Computed values

compound  symmetry  system  method  remark  result
ordered ReS₁.₅Se₀.₅  P3̄m1  -  DFT-PBE  -  electronic density of states near the Fermi level (within about 0.4 eV) 0.847 states/eV per atom
WMo7N8  P2/m  +2% uniaxial strain along [100]  DFT-r2SCAN  -  electronic density of states near the Fermi level (within about 0.4 eV) 0.389 states/eV per atom
NbW2MoSe8  Pmm2  -  DFT (LDA)  doubtful  electronic density of states near the Fermi level (within about 0.4 eV) 0.266 states/eV per atom
CoNiRu₂Si₈  C2/m  +2% biaxial strain parallel to (001), zero out-of-plane strain  DFT-PBE  -  electronic density of states near the Fermi level (within about 0.4 eV) 0.258 states/eV per atom; strain energy 12.54 meV per atom; average in-plane stress (tensile positive) 6.943 GPa
Cr2MoO9  Cmmm  -  MS2  -  electronic density of states near the Fermi level (within about 0.4 eV) 0.308 states/eV per atom
Mo₂NbS₈Ta  P6̄m2  pressurized to 4 GPa  PBE+D3(BJ)  doubtful  electronic density of states near the Fermi level (within about 0.4 eV) 0.348 states/eV per atom
Co₂NiRuSi₈  Cm  -  DFT-PBEsol  -  electronic density of states near the Fermi level (within about 0.4 eV) 0.356 states/eV per atom
HfMoO₈TiW  Pmmm  (100) in-plane biaxial strain of +1%  DFT-PBE  doubtful: the average over energy may be far from the value at the Fermi level itself, and can even change the other way  electronic density of states near the Fermi level (within about 0.4 eV) 0.482 states/eV per atom
HfNb₂O₈Ti  Pm  uniaxial ε_[100] = +2.4%, ε⊥ = 0  DFT (LDA)  -  electronic density of states near the Fermi level (within about 0.4 eV) 0.440 states/eV per atom
CrN₄NbW₂  P3m1  +2% biaxial strain parallel to (0001), zero out-of-plane strain  r2SCAN+SOC  -  electronic density of states near the Fermi level (within about 0.4 eV) 0.505 states/eV per atom
ordered PtGe₀.₂₅Si₀.₇₅  P2₁/m  pressurized to 10 GPa  DFT-r2SCAN  -  electronic density of states near the Fermi level (within about 0.4 eV) 0.145 states/eV per atom
Al₈CaCo₂Mg  Cmmm  (001) in-plane biaxial strain of -1%  DFT (LDA)  -  electronic density of states near the Fermi level (within about 0.4 eV) 0.278 states/eV per atom; strain energy 1.668 meV per atom; average in-plane stress (tensile positive) -1.604 GPa